crystal	space group	functional	remark	ΔE relative to the I-42d configuration [meV per atom]
zinc silicon diphosphide (ZnSiP2)	#40	revPBE	-	69.86
CuAu-type silver indium disulfide	-	DFT-PBE	doubtful: it relaxed to a cell whose proportions differ from the given one's by over 8%	9.941
zinc tin diphosphide (ZnSnP2)	#39	SevenNet-0+D3(BJ) (machine-learned potential)	-	26.37
copper indium selenide (CuInSe2)	#25	DFT-PBEsol	-	1.623
CuAu-type CGSe	-	DFT-PBE	-	10.76
MgCdSe2	#38	DFT-PBE	doubtful: it includes the strain energy of another functional's geometry	-1.300
lithium gallium diselenide (LiGaSe2)	#31	DFT-PBE	-	76.03